Calculated properties

Q: What does RPBE ΔSCF on r²SCAN+rVV10 geometries give for a C atom (in C3H9Si; bonded to 3 H and Si, and to Mo of the surface; one of 2 alike) of the adsorbed product of the step SiHMe3 → SiMe3* + H* on pristine Mo(110) (coverage 0.89 × 10¹⁴ cm⁻²) (remark: its lab check passed, but had no case like this; the product may have lower forms)?
A: The C 1s core-level binding energy relative to E<sub>F</sub> (calibrated against one experimental peak) is 283.95 eV.

Q: What does r²SCAN ΔSCF on r²SCAN+rVV10 geometries give for a C atom (in C6H18HfN3OZn; bonded to 3 H and N; one of 6 alike) of the adsorbed product of the step Zn-O-H* + Hf(NMe2)4 → Zn-O-Hf(NMe2)3* + HNMe2 (earlier: ZnMe2 binds at O-H and loses Me as CH4, then H2O replaces the grafted group's Me with OH, releasing CH4) on (101) face of alpha-cristobalite SiO<sub>2</sub> carrying 4.9 hydroxyls per square nanometre as single silanols (coverage 0.61 × 10¹⁴ cm⁻²) (remark: its lab check passed, but had no case like this; the product may have lower forms)?
A: The C 1s binding energy (referenced to the vacuum level of the adsorbate-free surface, calibrated to one measured line) is 291.55 eV.